First-principles data

Compound & Symmetry & Functional & Remark & Formation energy [eV/atom] \\
\hline
tetragonal ordered Sn0.2Ge0.8S0.4Te0.6 & I4mm & PET-OMAD-S (machine-learned potential) & - & -0.13 \\
Ag7Cd & Fmmm & DFT-HSE06 & - & -0.04 \\
UAu2Ge2 & I4/mmm & DFT-PBEsol & not the ground state & -0.09 \\
monoclinic ordered SrCuCrTe0.5S2.5 & Pm & DFT-PBEsol & - & -0.96 \\
hexagonal Re4Mn9Co & P6_3/mmc & DFT-PBE & - & 0.34 \\
trigonal LaGeNbO6 & P-31c & TM & - & -2.70 \\
monoclinic Li2CuSbS4 & Pc & rSCAN & doubtful: it includes the strain energy of another functional's geometry & -0.78 \\
rhombohedral ordered Cd0.6Hg0.2Zn0.2S & R3m & DFT-PBEsol & - & -0.55 \\
CoNi3Pt4 & I4/mmm & MS0 & doubtful: it includes the strain energy of another functional's geometry & -0.23 \\
Pb3BeS4 & P4/mmm & PET-MAD-S 1.6 (machine-learned potential) & - & -0.52 \\
orthorhombic Au4AgSn & Cmmm & DFT-r2SCAN & - & -0.03 \\
trigonal Zr6C & P-31m & DFT (LDA) & - & -0.21 \\
In2BNP2 & Cm & RPA@r2SCAN & - & -0.13 \\
Zr4Cr3C2N5 & R3m & SevenNet-0 (machine-learned potential) & - & -0.92 \\
orthorhombic PbSn2Se2Te & Cmc2_1 & DFT-r2SCAN & doubtful: it includes the strain energy of another functional's geometry & -0.41 \\
P2OS2 & C2/m & DFT (LDA) & doubtful: it includes the strain energy of another functional's geometry & -0.71 \\
tetragonal BaAgPO4 & I-4 & DFT-PBEsol & - & -2.18 \\
MoCo2Pt & P4/mmm & DFT-r2SCAN & - & 0.02 \\
tetragonal TaMoCo4Al2 & P4/mmm & WC & doubtful: it includes the strain energy of another functional's geometry & -0.35 \\
HfPt2S6 & C2/m & vdW-DF-cx & doubtful: it includes the strain energy of another functional's geometry & -0.99 \\
orthorhombic LaZnGa2 & Cmcm & vdW-DF-C09 & doubtful: it includes the strain energy of another functional's geometry & -0.51 \\
Cu2SiSe3 & Cc & DFT (LDA) & doubtful: it includes the strain energy of another functional's geometry & -0.26 \\
rhombohedral bismuth ferrite & R3m & MS-B86bl & doubtful: it includes the strain energy of another functional's geometry & -1.03 \\
cubic Sr3CdO4 & Pm-3m & TM & - & -2.39 \\